1. bilayer MnSb2Te4: r2SCAN+rVV10 (remark: this method failed a lab check: work of separation) reversible work of separation per unit interface area 0.316 J/m²
2. InAs/AlAs1−xSbx (x = 0.4375) interface (substrate: InP(001)): HSE06 with spin–orbit coupling CBM of the second layer relative to the first layer 1.02 eV, VBM of the first layer relative to the second layer 0.216 eV, calculated bandgap of the first layer 0.319 eV, calculated bandgap of the second layer 1.55 eV
3. RuO2(110) grown on TbHg(110): r2SCAN+rVV10 work of separation (WoS) 3.85 J/m², closest atomic contact across the interface 2.10 Å, contact potential 2.02 eV
4. MgF2(101)/SrN2O6(111) stack, fit 2: r2SCAN+rVV10 with HSE06 band edges VBM of the film relative to the substrate -1.70 eV, CBM of the film relative to the substrate 2.15 eV
5. Pnma TiSi(110) on Ibam Ba2ZnBi2(010): r2SCAN+rVV10 closest atomic contact across the interface 2.90 Å, interfacial dipole energy 1.34 eV
6. Na3CuTa4O12 in P-4m2: r²SCAN magnetization M 0.0 μ_B/atom
7. Fm-3m Pd(100) on Fm-3m CaS(100): r2SCAN+rVV10 with HSE06 band edges (remark: this method failed a lab check: a barrier's change between two metals on one substrate) E_c − E_F at the interface 1.32 eV, E_F − E_v at the interface 2.07 eV
8. In0.8125Ga0.1875As0.6875P0.3125/In0.3125Al0.6875As0.8125P0.1875 interface (substrate: InP(001)): HSE06 with spin–orbit coupling CBM of the second layer relative to the first layer 0.761 eV, VBM of the first layer relative to the second layer 0.248 eV, calculated bandgap of the first layer 0.728 eV, calculated bandgap of the second layer 1.74 eV